At the SevenNet-0 (machine-learned potential) level, As3 Bi1 Ga4 (Amm2, #38) (Imm2 order) shows a formation energy of -0.22 eV per atom. At the r2SCAN level, PtAg3 (I4/mmm) shows a formation energy of -0.01 eV per atom. According to HSE06, In3GeBi (P21/m) has a formation energy of 0.10 eV per atom. At the SOGGA11 level, Al1 Mo5 Nb6 (Immm, #71) shows a formation energy of -0.16 eV per atom. At the MACE-MPA-0 (machine-learned potential) level, Ag1 Al2 Ni1 Pd2 (P3m1, #156) shows a formation energy of -0.54 eV per atom. According to HSE06, Ge2 O7 Sr3 (I4/mmm, #139) has a formation energy of -2.44 eV per atom. At the PET-OMAD-S+D3(BJ) (machine-learned potential) level, Br4 P3 Sb1 Zn4 (Cm, #8) shows a formation energy of -0.56 eV per atom. At the r2SCAN level, Li2PtF6 (Fm-3m) shows a formation energy of -2.04 eV per atom. According to PET-MAD-S 1.6 (machine-learned potential), Al1 Ga2 N2 P1 (Imm2, #44) has a formation energy of -0.64 eV per atom. At the r2SCAN+D3(BJ) level, Se4 Te3 (C2/m, #12) shows a formation energy of 0.09 eV per atom. According to MS1, Zn2TiSe4 (I-42m) has a formation energy of -0.74 eV per atom. At the OFR2 level, Hg1 P1 Ru2 (Cmcm, #63) (remark: doubtful: it includes the strain energy of another functional's geometry) shows a formation energy of -0.15 eV per atom. At the PBEsol level, Ge5 Sn1 Te6 (P2/m, #10) shows a formation energy of -0.11 eV per atom. According to LAK, Fe1 O6 Ru1 Ti2 (Cm, #8) (remark: doubtful: it includes the strain energy of another functional's geometry) has a formation energy of -2.28 eV per atom. At the BLYP level, Zr2AuNiCu2In2 (P-4m2) (remark: doubtful: it includes the strain energy of another functional's geometry) shows a formation energy of -0.26 eV per atom. According to PBEsol+D3, C9H6FNO3Se (P-1) has a formation energy of -0.02 eV per atom. According to HSE06, Al3 As2 Sb1 (P-3m1, #164) has a formation energy of -0.20 eV per atom. At the PET-MAD-S 1.6 (machine-learned potential) level, C1 Na4 S1 Sr1 (P-6m2, #187) shows a formation energy of -0.05 eV per atom. At the MACE-MPA-0 (machine-learned potential) level, Fe5 Ge1 V4 (P4/mmm, #123) shows a formation energy of -0.14 eV per atom. According to PBEsol, Pb4 S1 Se1 Te2 (P4/mmm, #123) has a formation energy of -0.40 eV per atom. According to PBEsol, Al5 As1 P2 Sb2 (P1, #1) (remark: doubtful: it relaxed to a cell whose proportions differ from the given one's by over 8%) has a formation energy of -0.33 eV per atom. According to TM, As1 Hg1 Sr1 (P-6m2, #187) has a formation energy of -0.60 eV per atom. According to r2SCAN, Cr2GaN (P63/mmc) has a formation energy of -0.39 eV per atom. According to HSE06, Hg3 S1 Te2 (P1, #1) has a formation energy of -0.19 eV per atom.